Relaxed structures from a DFT study of interstitial O near the interface of amorphous HfO2 on amorphous InGa3Zn2O8

They can include metastable forms and reference structures, such as a clean host or a free molecule. Learned potentials proposed many of the starting structures, and made any amorphous part.

A periodic cell (Ga30Hf40In10O161Zn20), relaxed in r2SCAN:
261
Lattice="11 0 0 0 11 0 0 0 25.96" pbc="T T T"
O 6.273 8.384 0.009
Ga 0.861 4.836 0.197
O 0.623 1.329 0.384
Ga 1.802 9.35 0.547
O 4.501 5.731 0.739
O 4.256 10.986 0.66
O 0.535 8.038 0.807
O 3.437 8.45 0.912
Zn 4.753 1.883 0.984
O 10.258 5.818 0.952
In 9.728 2.438 1.091
O 7.679 9.964 1.321
Zn 7.266 0.856 1.696
O 1.818 5.504 1.686
O 7.17 5.86 1.692
Zn 7.077 7.963 1.78
In 9.777 9.822 1.813
O 1.031 10.361 1.931
Ga 1.394 1.295 2.13
O 6.207 2.616 2.131
Zn 5.699 4.572 2.07
Ga 4.487 9.765 2.084
O 3.148 2.025 2.18
Ga 0.49 6.773 2.267
O 9.042 7.792 2.304
O 0.582 3.039 2.386
O 9.334 0.86 2.461
Ga 8.886 5.594 2.504
In 3.45 6.766 2.464
O 8.876 3.711 2.551
Zn 2.627 3.838 2.707
O 5.222 8.074 2.849
O 5.749 0.056 2.966
O 1.686 7.854 3.161
O 4.235 4.901 3.378
O 3.332 10.148 3.476
Zn 7.535 2.842 3.619
O 10.57 5.799 3.563
Zn 4.028 0.992 3.704
Ga 1.484 9.663 3.727
Ga 0.164 4.077 3.894
O 10.306 9.647 3.973
O 1.168 0.762 4.057
O 8.135 6.073 4.231
Ga 6.743 10.64 4.433
In 10.08 0.806 4.49
In 9.071 7.945 4.463
O 1.896 4.276 4.573
Ga 5.449 7.888 4.698
O 7.106 8.879 4.664
O 8.007 0.976 4.896
O 3.452 6.909 4.86
O 10.24 2.97 5.033
O 6.584 3.552 5.088
Ga 3.464 5.065 5.162
O 3.655 1.959 5.262
Ga 7.191 5.201 5.489
O 1.619 9.346 5.594
O 5.86 6.429 5.696
O 5.871 0.221 5.946
In 1.877 1.246 6.028
Zn 5.035 2.896 6.141
Ga 2.76 8.048 6.105
O 4.58 8.692 6.331
O 9.732 7.911 6.428
O 10.806 0.333 6.536
Ga 7.458 1.085 6.733
Zn 0.004 9.327 6.673
Ga 10.408 3.415 6.808
O 4.069 4.527 6.837
Ga 4.748 10.38 7.1
O 7.934 5.203 7.186
O 10.54 5.182 7.23
O 1.003 2.638 7.349
O 3.049 0.038 7.395
Zn 5.66 7.22 7.403
O 6.262 2.269 7.539
O 9.038 2.291 7.508
Ga 9.127 6.614 7.594
O 2.062 7.453 7.695
O 8.325 10.743 7.756
Ga 9.926 0.648 8.195
Zn 0.931 5.921 8.223
O 7.415 7.633 8.212
In 7.582 3.603 8.545
O 0.419 9.862 8.64
O 5.796 10.403 8.598
Ga 4.184 4.665 8.77
Ga 7.462 9.411 8.835
O 4.56 6.653 8.889
Ga 2.223 10.359 8.9
Zn 1.736 2.667 9.047
O 3.755 2.866 9.143
O 10.279 7.003 9.145
Zn 5.474 1.494 9.165
Ga 2.87 7.409 9.43
O 9.258 4.391 9.636
O 6.007 4.609 9.564
O 2.365 5.471 9.556
O 3.492 9.194 9.562
O 1.964 0.78 9.994
O 9.936 1.023 10.037
Ga 10.749 8.74 9.988
O 7.22 2.051 10.057
O 8.957 9.364 10.1
In 6.363 6.623 10.172
O 6.441 8.816 10.463
Ga 9.69 5.974 10.646
O 1.38 7.867 10.593
Ga 4.895 9.887 10.678
O 4.87 0.718 10.789
O 1.165 3.142 10.815
Ga 8.338 0.907 11.013
O 8.826 4.071 11.038
O 8.215 6.867 11.112
Zn 0.506 0.447 11.165
In 3.331 2.023 11.195
Ga 1.866 4.849 11.368
Zn 7.049 3.268 11.608
O 3.548 4.065 11.666
O 0.047 5.375 11.688
Ga 7.979 8.792 11.658
O 0.081 9.601 11.836
O 5.158 6.675 11.874
In 10.361 3.076 12.168
O 7.706 10.642 12.195
O 4.549 9.368 12.391
Ga 4.733 5.082 12.544
Ga 1.169 8.051 12.485
O 8.327 2.013 12.566
O 2.143 6.338 12.822
O 2.901 0.968 12.932
O 0.057 1.235 12.895
O 6.148 4.028 13.018
Zn 5.73 8.061 13.2
O 7.635 8.207 13.349
O 1.286 3.701 13.408
O 10.623 7.436 13.422
Zn 10.358 10.346 13.477
Zn 3.492 10.221 13.638
O 9.728 4.204 13.838
Hf 0.262 5.538 13.877
O 2.138 8.639 14.044
Hf 7.442 0.784 14.102
Hf 1.69 1.94 14.154
O 4.275 5.263 14.375
Zn 8.95 7.485 14.546
Hf 3.186 6.948 14.711
O 5.784 1.986 14.768
O 8.909 10.637 14.761
O 4.935 7.945 14.969
Hf 5.626 3.968 15.095
O 0.462 10.667 15.069
O 8.545 2.118 15.342
O 6.103 10.573 15.286
O 1.657 5.705 15.364
O 3.171 2.545 15.502
O 3.233 10.652 15.511
O 7.244 5.016 15.601
O 10.049 5.963 15.615
O 0.579 2.026 15.848
Hf 9.073 4.108 15.797
Hf 9.975 0.813 16.118
Hf 4.64 0.939 16.147
O 7.957 7.879 16.16
Hf 1.569 9.442 16.173
Hf 6.168 8.837 16.442
O 2.726 7.688 16.609
O 10.994 8.093 16.736
O 10.949 4.074 17.002
O 5.373 3.941 17.091
Hf 0.657 6.181 17.077
Hf 1.875 2.98 17.186
O 10.079 10.366 17.533
O 5.98 1.195 17.64
O 5.473 7.172 17.574
O 8.432 4.26 17.724
Hf 6.826 5.598 17.828
Hf 9.127 8.473 17.761
O 3.506 1.828 17.894
O 9.551 1.815 17.894
O 4.91 9.724 17.893
O 7.469 9.658 17.939
O 2.121 10.113 17.908
O 2.165 4.831 18.016
Hf 3.682 8.072 18.449
O 1.07 1.831 18.638
O 8.223 6.824 18.693
Hf 5.279 2.816 18.837
Hf 10.069 3.63 18.887
O 10.741 5.745 18.894
O 1.657 7.513 19
Hf 6.409 10.922 19.239
Hf 10.059 0.408 19.281
Hf 2.667 0.493 19.341
O 6.082 4.743 19.459
O 10.127 8.414 19.561
O 3.835 6.437 19.682
O 6.923 2.076 19.82
Hf 1.779 5.623 19.931
O 4.629 0.923 20.008
O 3.26 9.412 20.099
O 8.351 10.795 20.137
O 0.767 10.777 20.191
O 0.717 3.916 20.344
O 8.86 4.506 20.259
O 4.163 3.429 20.439
Hf 9.454 6.48 20.448
O 9.847 2.079 20.474
Hf 0.956 8.761 20.523
O 6.13 9.725 20.942
O 2.359 1.587 21.162
Hf 4.737 5.308 21.194
Hf 7.624 3.248 21.291
O 0.402 6.776 21.272
O 8.051 7.671 21.326
Hf 0.556 2.294 21.529
O 2.654 5.583 21.757
Hf 8.095 9.613 21.822
Hf 4.362 9.031 21.875
O 10.257 9.468 21.936
Hf 4.205 1.998 22.014
O 6.637 4.887 21.999
O 5.286 7.166 22.023
O 2.272 8.428 22.157
O 6.222 2.129 22.509
O 9.133 5.699 22.473
O 4.224 10.95 22.528
O 8.7 2.796 22.949
O 4.236 3.962 22.908
Hf 7.231 6.663 22.95
O 0.473 3.471 23.133
Hf 1.62 6.75 23.084
O 0.415 0.93 23.234
O 7.179 8.699 23.494
O 8.658 10.75 23.498
Hf 10.654 10.146 23.746
Hf 9.654 4.367 23.874
O 3.163 1.706 24.027
O 0.304 8.19 23.961
O 4.261 8.91 24.022
Hf 7.097 2.193 24.406
O 3.091 6.349 24.413
O 0.303 5.78 24.522
O 5.781 5.952 24.469
Hf 3.911 10.85 24.56
O 6.058 0.302 24.698
Hf 1.261 2.168 24.666
O 8.461 6.581 24.733
Hf 4.131 4.471 24.793
O 1.902 10.285 24.945
O 8.024 3.923 25.06
Hf 7.483 9.948 25.152
O 5.416 2.996 25.404
Hf 10.178 7.349 25.4
Hf 4.624 7.444 25.363
O 10.668 3.487 25.528
O 2.322 3.811 25.483
O 9.595 9.411 25.516
Zn 7.192 5.475 25.8
O 8.205 1.276 25.883

A periodic cell (Ga30Hf40In10O161Zn20), relaxed in r2SCAN:
261
Lattice="11 0 0 0 11 0 0 0 25.96" pbc="T T T"
O 6.269 8.39 0.018
Ga 0.858 4.847 0.187
O 0.624 1.333 0.375
Ga 1.805 9.352 0.543
O 4.511 5.736 0.736
O 4.272 10.979 0.663
O 0.505 8.069 0.835
O 3.436 8.444 0.917
Zn 4.766 1.881 0.971
O 10.267 5.832 0.951
In 9.74 2.427 1.089
O 7.691 9.956 1.323
Zn 7.281 0.846 1.708
O 1.824 5.508 1.677
O 7.173 5.848 1.705
Zn 7.073 7.958 1.785
In 9.784 9.8 1.818
O 1.043 10.366 1.929
Ga 1.403 1.288 2.121
O 6.215 2.603 2.133
Zn 5.702 4.56 2.063
Ga 4.495 9.754 2.086
O 3.157 2.02 2.17
Ga 0.501 6.769 2.271
O 9.021 7.769 2.336
O 0.595 3.03 2.382
O 9.341 0.848 2.469
O 8.9 3.715 2.546
Ga 8.889 5.602 2.522
In 3.463 6.753 2.465
Zn 2.619 3.833 2.693
O 5.229 8.059 2.865
O 5.769 0.035 2.975
O 1.7 7.843 3.172
O 4.239 4.875 3.372
O 3.341 10.146 3.475
Zn 7.555 2.854 3.604
O 10.581 5.791 3.564
Zn 4.058 0.993 3.68
Ga 1.494 9.657 3.717
Ga 0.157 4.058 3.889
O 10.318 9.62 3.973
O 1.168 0.74 4.056
O 8.161 6.036 4.287
In 10.084 0.772 4.502
In 9.083 7.922 4.491
Ga 6.747 10.613 4.452
O 1.893 4.27 4.565
Ga 5.475 7.842 4.714
O 7.116 8.852 4.689
O 8.02 0.931 4.931
O 3.472 6.872 4.864
O 10.235 2.932 5.017
O 6.612 3.526 5.085
Ga 3.475 5.021 5.157
O 3.682 1.927 5.258
Ga 7.215 5.158 5.547
O 1.641 9.356 5.594
O 5.878 6.39 5.726
O 5.862 0.198 5.961
In 1.917 1.16 6.006
Zn 5.077 2.845 6.136
Ga 2.775 8.039 6.078
O 4.59 8.651 6.343
O 9.767 7.871 6.456
O 10.812 0.287 6.57
Zn 0.039 9.29 6.711
Ga 7.447 1.052 6.751
Ga 10.474 3.346 6.79
O 4.094 4.472 6.827
Ga 4.753 10.334 7.113
O 10.491 5.117 7.197
O 1.102 2.619 7.268
O 7.905 5.17 7.283
Zn 5.656 7.168 7.44
O 3.057 10.995 7.438
O 6.317 2.283 7.549
O 9.107 2.281 7.561
Ga 9.082 6.609 7.62
O 2.05 7.46 7.669
O 8.308 10.705 7.767
Zn 0.914 5.916 8.043
Ga 9.902 0.598 8.207
O 7.407 7.618 8.203
In 7.713 3.562 8.649
O 5.795 10.358 8.61
Ga 4.207 4.585 8.743
O 0.441 9.779 8.692
O 4.535 6.572 8.91
Ga 7.455 9.366 8.861
Ga 2.232 10.299 8.944
Zn 1.801 2.467 8.986
Zn 5.496 1.43 9.142
O 3.78 2.791 9.171
O 10.214 6.865 9.183
O 2.293 5.391 9.377
Ga 2.839 7.342 9.416
O 6.012 4.537 9.605
O 3.491 9.121 9.591
O 9.873 0.904 10.038
O 7.19 1.984 10.025
Ga 10.748 8.654 10.042
O 2.026 0.736 10.051
O 8.955 9.259 10.126
In 6.281 6.542 10.276
O 0.729 3.064 10.499
O 8.826 4.148 10.451
O 6.422 8.761 10.492
Ga 9.551 5.843 10.647
O 1.381 7.764 10.618
Ga 4.875 9.814 10.725
O 4.93 0.643 10.806
Ga 8.273 0.884 11.014
Ga 1.565 4.625 10.958
Zn 0.475 0.469 11.132
O 8.142 6.817 11.17
In 3.457 1.961 11.255
Zn 7.076 3.459 11.449
O 3.205 4.033 11.54
O 0.025 5.382 11.657
Ga 7.961 8.749 11.69
O 0.132 9.582 11.844
O 5.013 6.637 11.9
In 10.144 3.111 12.06
O 7.742 10.623 12.231
O 4.534 9.337 12.445
O 8.211 2.104 12.478
Ga 1.208 8.043 12.52
Ga 4.041 5.272 12.565
O 5.444 3.826 12.659
O 10.913 1.266 12.81
O 2.843 0.936 12.935
O 2.289 6.373 12.932
O 6.715 4.477 13.175
Zn 5.705 7.972 13.221
O 1.198 3.629 13.323
O 10.669 7.375 13.394
O 7.615 8.172 13.384
Zn 10.338 10.377 13.444
Zn 3.503 10.217 13.698
O 9.679 4.258 13.78
Hf 0.324 5.48 13.848
Hf 7.408 0.817 14.099
Hf 1.529 1.869 14.114
O 2.095 8.676 14.127
O 4.255 5.327 14.439
Zn 8.94 7.396 14.544
O 5.754 2.057 14.701
O 8.921 10.683 14.749
Hf 3.18 7.026 14.836
Hf 5.709 4.068 14.968
O 4.934 8.012 15.005
O 0.538 10.844 15.006
O 8.481 2.161 15.317
O 6.106 10.643 15.276
O 1.665 5.674 15.396
O 3.017 2.478 15.468
O 7.306 5.126 15.643
O 10.074 5.966 15.581
O 3.279 10.634 15.571
O 0.404 2.201 15.787
Hf 9.086 4.133 15.793
Hf 9.937 0.876 16.107
Hf 4.596 1.055 16.101
O 7.952 7.92 16.163
Hf 1.5 9.525 16.206
Hf 6.182 8.907 16.456
O 2.661 7.747 16.672
O 10.973 8.115 16.697
O 5.416 3.958 16.987
O 10.933 4.143 17.044
Hf 1.827 3.034 17.136
Hf 0.65 6.21 17.076
O 10.229 10.398 17.479
O 5.933 1.23 17.61
O 5.467 7.216 17.554
O 8.436 4.282 17.721
Hf 9.141 8.522 17.741
Hf 6.837 5.656 17.773
O 9.492 1.822 17.891
O 3.489 1.922 17.88
O 7.543 9.781 17.889
O 2.159 10.144 17.924
O 2.162 4.865 18.02
O 4.979 9.725 17.989
Hf 3.679 8.127 18.475
O 1.042 1.848 18.57
O 8.243 6.874 18.668
Hf 5.277 2.884 18.776
Hf 10.047 3.653 18.891
O 10.741 5.79 18.909
O 1.644 7.561 19.03
Hf 6.395 10.972 19.227
Hf 10.048 0.415 19.259
Hf 2.66 0.558 19.324
O 6.053 4.802 19.395
O 10.122 8.488 19.552
O 3.827 6.488 19.681
O 6.908 2.123 19.787
Hf 1.762 5.655 19.927
O 4.617 0.962 19.993
O 3.246 9.457 20.122
O 8.344 10.833 20.146
O 0.763 10.831 20.191
O 0.706 3.934 20.338
O 8.849 4.541 20.261
O 4.183 3.463 20.421
Hf 9.45 6.517 20.442
O 9.846 2.093 20.452
Hf 0.957 8.808 20.539
O 6.13 9.767 20.942
O 2.355 1.638 21.146
Hf 4.736 5.339 21.165
Hf 7.615 3.265 21.279
O 0.388 6.815 21.281
O 8.045 7.701 21.319
Hf 0.542 2.309 21.524
O 2.649 5.607 21.747
Hf 8.087 9.643 21.818
Hf 4.364 9.062 21.875
O 10.258 9.491 21.944
Hf 4.21 2.028 21.99
O 6.633 4.911 21.966
O 5.288 7.192 22.019
O 2.273 8.453 22.169
O 6.226 2.146 22.501
O 9.124 5.726 22.476
O 4.221 10.98 22.526
O 8.705 2.81 22.931
O 4.237 3.981 22.894
Hf 7.226 6.683 22.944
O 0.47 3.485 23.129
Hf 1.62 6.771 23.079
O 0.417 0.943 23.23
O 7.177 8.716 23.494
O 8.653 10.772 23.504
Hf 10.651 10.163 23.752
Hf 9.652 4.38 23.863
O 3.164 1.728 24.029
O 0.312 8.211 23.974
O 4.268 8.931 24.024
Hf 7.106 2.2 24.398
O 3.09 6.36 24.411
O 0.3 5.795 24.514
O 5.782 5.962 24.463
Hf 3.915 10.872 24.558
O 6.063 0.317 24.698
Hf 1.262 2.183 24.66
O 8.453 6.607 24.741
Hf 4.133 4.478 24.78
O 1.912 10.297 24.949
O 8.017 3.941 25.038
Hf 7.482 9.953 25.154
O 5.42 3.005 25.398
Hf 10.177 7.357 25.398
Hf 4.622 7.453 25.355
O 10.662 3.498 25.524
O 2.321 3.827 25.475
O 9.589 9.419 25.513
Zn 7.193 5.489 25.803
O 8.206 1.29 25.89

A periodic cell (Ga30Hf40In10O161Zn20, charge +1, net moment 1 μB), relaxed in r2SCAN:
261
Lattice="11 0 0 0 11 0 0 0 25.96" pbc="T T T"
O 6.302 8.396 0.002
Ga 0.884 4.847 0.192
O 0.624 1.317 0.364
Ga 1.82 9.348 0.546
O 4.521 5.74 0.736
O 4.29 10.985 0.658
O 0.553 8.039 0.823
O 3.457 8.455 0.908
Zn 4.77 1.886 0.977
O 10.284 5.829 0.951
In 9.729 2.437 1.075
O 7.703 9.956 1.331
Zn 7.283 0.847 1.718
O 1.837 5.502 1.688
O 7.184 5.859 1.704
Zn 7.088 7.963 1.771
In 9.792 9.813 1.821
O 1.042 10.36 1.933
Ga 1.4 1.289 2.11
O 6.222 2.615 2.136
Zn 5.709 4.569 2.061
Ga 4.505 9.77 2.087
O 3.155 2.017 2.168
Ga 0.512 6.771 2.277
O 9.043 7.775 2.325
O 0.589 3.025 2.373
In 3.47 6.76 2.449
O 9.34 0.862 2.465
Ga 8.902 5.609 2.514
O 8.909 3.721 2.553
Zn 2.622 3.829 2.686
O 5.236 8.073 2.844
O 5.771 0.055 2.984
O 1.712 7.854 3.166
O 4.237 4.878 3.364
O 3.35 10.159 3.48
Zn 7.551 2.874 3.61
O 10.59 5.795 3.567
Zn 4.055 1.01 3.689
Ga 1.509 9.667 3.72
Ga 0.148 4.058 3.871
O 10.298 9.639 3.987
O 1.171 0.759 4.057
O 8.17 6.046 4.275
In 10.081 0.791 4.488
In 9.048 7.948 4.472
Ga 6.742 10.649 4.47
O 1.882 4.242 4.569
Ga 5.451 7.879 4.688
O 7.097 8.884 4.698
O 3.471 6.879 4.85
O 8.023 0.96 4.943
O 10.213 2.959 5.022
O 6.61 3.54 5.104
Ga 3.457 5.029 5.133
O 3.693 1.974 5.255
Ga 7.204 5.184 5.527
O 1.605 9.33 5.583
O 5.892 6.437 5.703
O 5.872 0.237 5.985
In 1.898 1.285 5.992
Ga 2.739 8.02 6.065
Zn 5.063 2.901 6.166
O 4.546 8.696 6.302
O 9.698 7.905 6.453
O 10.807 0.336 6.553
Zn 10.99 9.32 6.645
Ga 7.464 1.108 6.763
Ga 10.392 3.368 6.793
O 4.058 4.535 6.82
Ga 4.709 10.381 7.085
O 7.935 5.176 7.248
O 1.039 2.69 7.293
O 10.501 5.118 7.313
O 3.007 0.036 7.374
Zn 5.597 7.242 7.375
O 6.303 2.307 7.576
O 9.06 2.288 7.588
Ga 9.112 6.591 7.586
O 1.986 7.414 7.64
O 8.295 10.741 7.809
Zn 1.029 5.774 8.087
Ga 9.932 0.589 8.216
O 7.348 7.605 8.274
O 5.734 10.318 8.6
In 7.643 3.621 8.674
Ga 4.168 4.68 8.745
O 0.325 9.834 8.655
O 4.468 6.702 8.844
Ga 7.407 9.401 8.826
Ga 2.143 10.371 8.863
Zn 1.726 2.666 9.008
O 3.74 2.88 9.097
Zn 5.453 1.553 9.156
O 10.111 6.939 9.197
Ga 2.76 7.402 9.394
O 5.969 4.685 9.507
O 2.336 5.46 9.54
O 3.373 9.181 9.545
O 1.907 0.8 9.946
Ga 10.68 8.711 10.033
O 9.902 0.974 10.056
O 7.104 2.155 10.147
In 6.232 6.685 10.101
O 8.876 9.276 10.167
O 8.864 4.142 10.398
Ga 9.726 5.742 10.53
O 6.393 8.819 10.504
O 1.276 7.817 10.577
Ga 4.799 9.882 10.612
O 4.778 0.69 10.684
O 1.171 3.162 10.775
Ga 8.29 1.057 10.978
In 3.332 2.068 11.135
Zn 0.511 0.471 11.183
O 8.188 6.656 11.226
Ga 1.887 4.856 11.415
O 3.584 4.101 11.61
Zn 7.354 3.574 11.694
O 0.008 5.304 11.697
Ga 7.841 9.105 11.712
O 0.062 9.623 11.828
O 5.172 6.628 11.869
In 10.431 3.079 12.141
O 7.506 10.863 12.164
O 4.465 9.358 12.339
O 7.936 6.057 12.441
O 8.5 2.132 12.502
Ga 4.835 5.003 12.537
Ga 1.143 8.072 12.478
O 2.1 6.366 12.783
O 3.003 1.086 12.907
O 0.191 1.253 12.941
O 6.106 3.809 13.072
Zn 5.654 8.054 13.146
O 1.328 3.767 13.348
O 7.606 8.251 13.273
O 10.603 7.439 13.388
Zn 10.388 10.434 13.463
Zn 3.442 10.283 13.577
O 9.738 4.165 13.831
Hf 0.222 5.539 13.874
O 2.132 8.663 14.021
Hf 7.392 0.917 14.097
Hf 1.854 2.058 14.177
O 4.261 5.282 14.308
Zn 9.021 7.604 14.516
O 8.85 10.735 14.649
Hf 3.155 6.939 14.662
O 5.718 1.901 14.939
O 4.927 7.92 14.924
Hf 5.362 3.852 15.208
O 0.274 10.488 15.156
O 6.163 10.505 15.213
O 8.523 2.159 15.335
O 1.629 5.724 15.326
O 3.032 10.883 15.385
O 3.199 2.886 15.504
O 7.083 4.941 15.623
O 10.014 5.964 15.595
O 0.691 1.917 15.829
Hf 8.948 4.164 15.752
Hf 9.964 0.83 16.083
O 8.034 7.948 16.102
Hf 1.566 9.431 16.163
Hf 4.721 0.616 16.287
Hf 6.185 8.765 16.369
O 2.707 7.672 16.574
O 10.979 8.092 16.787
O 10.96 4.048 16.958
Hf 0.63 6.17 17.052
Hf 1.889 2.988 17.194
O 5.302 3.99 17.197
O 4.728 9.787 17.449
O 9.93 10.399 17.537
O 5.488 7.201 17.584
O 6.052 1.171 17.712
O 8.43 4.285 17.709
Hf 9.09 8.49 17.799
O 3.523 1.776 17.863
O 9.592 1.853 17.861
Hf 6.791 5.564 17.854
O 2.094 10.116 17.902
O 2.156 4.848 17.995
O 7.337 9.583 18.021
Hf 3.67 8.076 18.409
O 1.077 1.793 18.654
O 8.206 6.817 18.683
Hf 5.288 2.789 18.871
Hf 10.082 3.65 18.857
O 10.749 5.755 18.876
O 1.688 7.542 19.02
Hf 10.173 0.469 19.242
Hf 2.708 0.481 19.346
Hf 6.569 0.012 19.353
O 6.127 4.709 19.515
O 3.857 6.417 19.639
O 10.119 8.402 19.578
O 6.986 2.091 19.852
Hf 1.803 5.64 19.915
O 4.686 0.936 20.014
O 3.463 9.431 20.01
O 8.874 4.51 20.236
O 0.827 10.747 20.196
O 8.475 10.817 20.158
O 0.75 3.929 20.313
O 4.168 3.432 20.446
Hf 9.458 6.47 20.441
O 9.891 2.102 20.463
Hf 0.915 8.747 20.539
O 6.225 9.79 20.999
O 2.387 1.59 21.148
Hf 4.75 5.319 21.192
Hf 7.647 3.295 21.316
O 0.407 6.762 21.279
O 8.085 7.679 21.334
Hf 0.59 2.33 21.523
O 2.681 5.598 21.742
Hf 8.18 9.619 21.85
Hf 4.42 9.049 21.852
Hf 4.22 2.012 22.032
O 6.639 4.903 22.031
O 5.324 7.186 22.002
O 10.322 9.451 21.97
O 2.323 8.432 22.087
O 6.236 2.148 22.515
O 9.136 5.677 22.453
O 4.235 10.959 22.521
O 4.245 3.977 22.912
O 8.712 2.817 22.967
Hf 7.262 6.672 22.953
O 0.489 3.491 23.133
Hf 1.661 6.767 23.074
O 0.456 0.944 23.224
O 7.257 8.701 23.515
O 8.723 10.762 23.516
Hf 10.722 10.162 23.777
Hf 9.664 4.39 23.896
O 3.187 1.712 24.031
O 0.376 8.204 23.98
O 4.291 8.914 24.007
Hf 7.112 2.197 24.41
O 3.123 6.359 24.404
O 0.338 5.79 24.512
O 5.813 5.967 24.476
Hf 3.938 10.851 24.553
O 6.08 0.303 24.68
Hf 1.279 2.185 24.662
O 8.518 6.529 24.724
Hf 4.153 4.483 24.797
O 1.921 10.287 24.945
O 8.056 3.903 25.107
Hf 7.523 9.971 25.161
O 5.435 3.003 25.407
Hf 10.217 7.352 25.395
Hf 4.654 7.459 25.357
O 10.695 3.495 25.532
O 2.348 3.82 25.487
O 9.634 9.408 25.527
Zn 7.218 5.472 25.809
O 8.21 1.251 25.887
